DFT results

An Al atom (in C2H6Al; bonded to 2 C, and to 2 O of the surface) of the adsorbed product of the step O-H* + AlMe3 → O-AlMe2* + CH4 on α-quartz SiO$_2$(10$\bar{1}$0) with 7.6 vicinal ≡Si-OH per nm² (coverage 0.76 per nm²) was studied in r²SCAN ΔSCF on r²SCAN+rVV10 geometries (remark: not checked against measurements; the product may have lower forms), where its E$_B$(Al 2p3/2) − E$_B$(Al 2p3/2, Al bonded to 3 C in gaseous AlMe3) equals -0.45 eV, its initial state contribution to the Al 2p3/2 XPS shift relative to Al bonded to 3 C in trimethylaluminium vapour equals 0.31 eV and its final-state effect on the Al 2p3/2 core-level binding-energy shift relative to Al bonded to 3 C in gas-phase Al(CH3)3 equals -0.76 eV.

Within HSE06 hybrid DFT, a defect pair of oxygen-site sulfur and hafnium-site aluminum in m-hafnium oxide (charge 0, spin 1/2, on the O site with 3 Hf at a mean 2.08 Å, about C1 symmetry, nucleus: O with 3 Hf at 2.09 to 2.12 Å, 3.04 Å from the atom with the most spin) (remark: this charge is never the stable one) is found to have an oxygen-17 hyperfine interaction tensor eigenvalue closest to zero of -1.59 MHz, an intermediate-magnitude principal value of the ¹⁷O hyperfine tensor of -1.63 MHz, a ¹⁷O principal hyperfine coupling constant (largest in magnitude) of -11.3 MHz and a core-polarization contribution to the ¹⁷O isotropic hyperfine coupling constant of 2.46 MHz.